| Formula | Space group | Theory | Remark | E(α = 1 μm⁻¹) [eV] |
|---|---|---|---|---|
| Fe2CuKO4 | P-6m2 | r²SCAN+U with independent particles and r²SCAN+U's gap, where absorption reaches 1 per μm | by direct transitions alone, 0.05 eV above the indirect gap | 1.03 |
| SnLa2S5 | Pbam | r²SCAN+rVV10 with independent particles and HSE06's gap, where absorption reaches 1 per μm | by direct transitions alone, 0.18 eV above the indirect gap | 0.76 |
| Ga4ZnSe5 | P-3m1 | r²SCAN with independent particles and HSE06's gap, where absorption reaches 1 per μm | - | 1.73 |
| Ga2GeTe4 | I4 | an independent-particle absorption spectrum (r²SCAN+rVV10, shifted to HSE06's gap) | by direct transitions alone, 0.57 eV above the indirect gap | 1.57 |
| TiFe2MnO6 | R-3 | r²SCAN+U with independent particles and r²SCAN+U's gap, where absorption reaches 1 per μm | by direct transitions alone, 0.07 eV above the indirect gap | 1.40 |